DFT results

Task: estimate the r2SCAN+rVV10 result for a Li<sub>2</sub>S (110)/cubic GaN (110) stack.
Answer: interface separation energy 0.924 J m-2, shortest film–substrate distance 2.02 Å and dipole-induced potential shift at the interface -0.676 eV

Q: What does r2SCAN+rVV10 give for an Au (110)/SrN<sub>6</sub> (011) stack (remark: this method failed a lab check: work of separation)?
A: The interface separation energy is 0.527 J m-2.

Task: estimate the r2SCAN+rVV10 result for a GaP (110)/Sr<sub>2</sub>Ta<sub>2</sub>O<sub>7</sub> (010) stack.
Answer: interface separation energy 0.920 J m-2, shortest film–substrate distance 2.06 Å and dipole-induced potential shift at the interface 1.55 eV

Q: What does r2SCAN+rVV10 give for Imma MgB7(011) on I4/mmm Ba2HfS4(110)?
A: The interface separation energy is 1.24 J m-2, the shortest film–substrate distance is 1.94 Å and the dipole-induced potential shift at the interface is 0.218 eV.

Task: estimate the r2SCAN+rVV10 result for a δ-NbN (100)/CuFeO<sub>2</sub> (01-12) stack (remark: this method failed a lab check: work of separation).
Answer: interface separation energy 2.17 J m-2

Task: estimate the r2SCAN+rVV10 result for a PrNbO<sub>4</sub> (110)/ZnSiN<sub>2</sub> (100) stack.
Answer: interface separation energy 1.61 J m-2, shortest film–substrate distance 1.68 Å and dipole-induced potential shift at the interface -1.68 eV

Task: estimate the r2SCAN+rVV10 result for a Ge<sub>4</sub>As<sub>2</sub>Te<sub>7</sub> (0001)/MoSe<sub>2</sub> (0001) stack.
Answer: interface separation energy 0.281 J m-2, shortest film–substrate distance 3.62 Å and dipole-induced potential shift at the interface -0.0548 eV

Task: estimate the r2SCAN+rVV10 result for a TiAl (101)/GaPO<sub>4</sub> (10-12) stack, lattice match 2 (remark: this method failed a lab check: work of separation).
Answer: interface separation energy 2.11 J m-2

Q: What does r2SCAN+rVV10 give for a Zr<sub>3</sub>GeO<sub>8</sub> (101)/ZnO (11-20) stack, lattice match 2?
A: The interface separation energy is 1.88 J m-2, the shortest film–substrate distance is 1.94 Å and the dipole-induced potential shift at the interface is -0.479 eV.

Task: estimate the r2SCAN+rVV10 result for Fm-3m Au(110) on F-43m AlAs(110) (remark: this method failed a lab check: work of separation).
Answer: interface separation energy 1.43 J m-2

Q: What does r2SCAN+rVV10 give for a Cu<sub>3</sub>AsS<sub>4</sub> (010)/GaGeTe (0001) stack?
A: The interface separation energy is 0.277 J m-2, the shortest film–substrate distance is 3.50 Å and the dipole-induced potential shift at the interface is 0.141 eV.

Task: estimate the r2SCAN+rVV10 result for Cmcm FeAl6(111) on P213 OsSi(110) (remark: this method failed a lab check: work of separation).
Answer: interface separation energy 3.28 J m-2

Task: estimate the r2SCAN+rVV10 result for Pnma NiSi(001) on P63/mmc Mg(0001).
Answer: interface separation energy 2.36 J m-2, shortest film–substrate distance 2.60 Å and V<sub>CPD</sub> 0.747 eV

Task: estimate the r2SCAN+rVV10 result for a RbGeI<sub>3</sub> (100)/SrS (100) stack.
Answer: interface separation energy 0.342 J m-2, shortest film–substrate distance 2.53 Å and dipole-induced potential shift at the interface 1.84 eV

Q: What does r2SCAN+rVV10 give for a Bi (01-12)/Mg<sub>3</sub>P<sub>2</sub>O<sub>8</sub> (011) stack (remark: this method failed a lab check: work of separation)?
A: The interface separation energy is 0.216 J m-2.

Task: estimate the r2SCAN+rVV10 result for an InGaO<sub>3</sub> (11-20)/CaSe (100) stack.
Answer: interface separation energy 1.72 J m-2, shortest film–substrate distance 2.31 Å and dipole-induced potential shift at the interface 0.320 eV

Q: What does r2SCAN+rVV10 give for Pm-3m LaMg(110) on I-42d CuBSe2(101) (remark: this method failed a lab check: work of separation)?
A: The interface separation energy is 1.96 J m-2.

Task: estimate the r2SCAN+rVV10 result for a NiSi<sub>2</sub> (111)/AlF<sub>3</sub> (0001) stack, lattice match 2 (remark: this method failed a lab check: work of separation).
Answer: interface separation energy 0.523 J m-2

Q: What does r2SCAN+rVV10 give for an In<sub>2</sub>Si<sub>2</sub>O<sub>7</sub> (110)/Ba<sub>2</sub>ZrS<sub>4</sub> (001) stack?
A: The interface separation energy is 0.764 J m-2, the shortest film–substrate distance is 2.42 Å and the dipole-induced potential shift at the interface is 1.91 eV.

Task: estimate the r2SCAN+rVV10 result for a Sn (100)/PdGe (011) stack.
Answer: interface separation energy 1.36 J m-2, shortest film–substrate distance 2.69 Å and V<sub>CPD</sub> -0.641 eV

Q: What does r2SCAN+rVV10 give for C2/c Pd5B2(201) on Cmcm TiSi2(021)?
A: The interface separation energy is 3.36 J m-2, the shortest film–substrate distance is 2.06 Å and the V<sub>CPD</sub> is -0.0301 eV.

Task: estimate the r2SCAN+rVV10 result for a BaWO<sub>4</sub> (101)/SrMg<sub>2</sub>As<sub>2</sub> (10-11) stack.
Answer: interface separation energy 0.619 J m-2, shortest film–substrate distance 1.98 Å and dipole-induced potential shift at the interface -1.70 eV

Q: What does r2SCAN+rVV10 give for a LiI (110)/ZnTe (110) stack, lattice match 2?
A: The interface separation energy is 0.534 J m-2, the shortest film–substrate distance is 2.78 Å and the dipole-induced potential shift at the interface is -0.414 eV.

Task: estimate the r2SCAN+rVV10 result for a CoS<sub>2</sub> (100)/Cu (100) stack, lattice match 2.
Answer: interface separation energy 1.39 J m-2, shortest film–substrate distance 2.20 Å and V<sub>CPD</sub> -0.0530 eV